{"formula": "PdHf2", "sg": "Fm-3m, cubic", "case": "V_{Pd} (q = 0) center, Hf-rich limit, 24-atom supercell", "xc": "PBE", "formation energy [eV]": 2.59}
{"formula": "Al6C3N2", "sg": "R-3m, rhombohedral", "case": "V_{C} (q = 0) center (4-fold site), 33-atom host supercell, chemical potentials taken from the elemental phases", "xc": "SevenNet-l3i5 (machine-learned potential)", "formation energy [eV]": 1.81}